DFT results

LaPtSi2 (Cmcm), neutral lanthanum vacancy, 32-atom simulation cell, with respect to the elemental phases by DFT-r2SCAN => defect formation enthalpy ΔH_f 5.0 eV
Y4RuPt3 (P4/mmm), neutral Pt vacancy (site 2 of 2), 32-atom cell, from the pure elements by DFT-HSE06 (remark: doubtful: it includes the strain energy of another functional's geometry) => defect formation enthalpy ΔH_f 2.5 eV
Al6P3AsSb2 (P3m1), neutral Sb-on-As antisite, 48-atom cell, from the pure elements by DFT-r2SCAN => defect formation enthalpy ΔH_f 1.0 eV
Ta4Rh3 (P6/mmm), neutral tantalum-on-rhodium antisite defect, Ta-rich limit, 28-atom supercell by MACE-MPA-0 (machine-learned potential) => defect formation enthalpy ΔH_f -0.3 eV
BaCuCrAs2 (I-4m2), neutral chromium-on-arsenic antisite defect, 25-atom simulation cell, with respect to the elemental phases by DFT (LDA) (remark: doubtful: it includes the strain energy of another functional's geometry) => defect formation enthalpy ΔH_f 5.1 eV
Hf4RhAu (P4/mmm), neutral hafnium-on-rhodium antisite defect, 24-atom simulation cell, with respect to the elemental phases by rev-vdW-DF2 (remark: doubtful: it includes the strain energy of another functional's geometry) => defect formation enthalpy ΔH_f 3.5 eV
Y4Ga2O (I4/mmm), neutral gallium vacancy, 35-atom simulation cell, with respect to the elemental phases by DFT-r2SCAN => defect formation enthalpy ΔH_f 2.6 eV
Hf2Pt9Pd (P4/mmm), neutral interstitial carbon, 24-atom simulation cell, with respect to the elemental phases by r²SCAN-L (remark: doubtful: it includes the strain energy of another functional's geometry) => defect formation enthalpy ΔH_f 1.3 eV
NbRh2Cu (P4/mmm), neutral interstitial boron, 32-atom simulation cell, with respect to the elemental phases by r²SCAN+SOC => defect formation enthalpy ΔH_f 1.1 eV
Y4BiAs2Se (P2/m), neutral bismuth self-interstitial, 32-atom simulation cell, with respect to the elemental phases by r²SCAN+SOC (remark: doubtful: it includes the strain energy of another functional's geometry) => defect formation enthalpy ΔH_f 3.7 eV
TiNbCAs (P-3m1), neutral C-on-Ti antisite, 32-atom cell, from the pure elements by DFT-HSE06 (remark: doubtful: it includes the strain energy of another functional's geometry) => defect formation enthalpy ΔH_f 7.9 eV
CaMg6Cu6 (C2/m), neutral copper vacancy (site 1 of 2), 26-atom simulation cell, with respect to the elemental phases by DFT (LDA) (remark: doubtful: it includes the strain energy of another functional's geometry) => defect formation enthalpy ΔH_f 1.2 eV
Ta2O5 (Cmmm), neutral K interstitial, 28-atom cell, from the pure elements by vdW-DF3-opt1 (remark: doubtful: it includes the strain energy of another functional's geometry) => defect formation enthalpy ΔH_f -1.6 eV
TaIrCu4 (F-43m), neutral tantalum vacancy, 24-atom simulation cell, with respect to the elemental phases by mBEEF (remark: doubtful: it includes the strain energy of another functional's geometry) => defect formation enthalpy ΔH_f 3.9 eV
Mo2RhPt (P4/mmm), neutral Mo vacancy, 32-atom cell, from the pure elements by DFT-HSE06 (remark: doubtful: it includes the strain energy of another functional's geometry) => defect formation enthalpy ΔH_f 2.6 eV
InGa2Al4P7 (Imm2), neutral In-on-P antisite (site 7 of 7), 28-atom cell, from the pure elements by N12 (remark: doubtful: it includes the strain energy of another functional's geometry) => defect formation enthalpy ΔH_f 2.8 eV